{"compound": "GaF3(01-12) (5-fold-coordinated site)", "system": "reaction Ga* + 3 F* + 3 H(Me2amd)(g) → Ga vacancy + Ga(Me2amd)3(g) + 3 HF(g) (Me2amd = N,N'-dimethylacetamidinate) at a top Ga atom (originally bonded to 5 F), 2.01 nm² supercell", "method": "r2SCAN+rVV10", "remark": "this method missed its lab check on which materials etch", "net reaction energy per atom removed [eV]": 4.83}
{"compound": "NiCl2 (10-14) with one NiCl2 unit added", "system": "reaction Ni* + 2 Cl* + 2 PEt3(g) → NiCl2(PEt3)2(g) at the added Ni atom (originally bonded to 4 Cl), 1.44 nm² supercell", "method": "RPBE//r2SCAN+rVV10", "remark": "not checked against measurements; another spin state is close in energy; its electronic state is in doubt", "net reaction energy per atom removed [eV]": -2.09}